Computed values

Sc3GaO6 (R-3), (21-34) surface / r2SCAN / surface energy: 1.44 J/m²
Li10Au3Zn4GaAl2As10 (C222), (111) slab / r2SCAN / surface energy: 0.54 J/m²
HgCd3Sb3As2P3 (P21), (103) surface / r2SCAN / surface energy: 0.48 J/m²
Cu2InAlSeS3 (P1), (10-1) slab / r2SCAN / surface energy: 0.51 J/m²